Si (Fd-3m), Pb on Si's site at the Frank partial of interstitial type, Burgers vector 1/3⟨111⟩, line along ⟨110⟩, fault plane (111), core structure: 5/7 ring, with every atom fourfold, one defect per 15.4 Å of line by r²SCAN (remark: this method missed its lab check) => binding energy to the dislocation (positive if they attract, Fermi level 0.16 eV above the valence band) 0.87 eV, binding energy to the dislocation (positive if they attract, Fermi level 0.42 eV above the valence band) 0.87 eV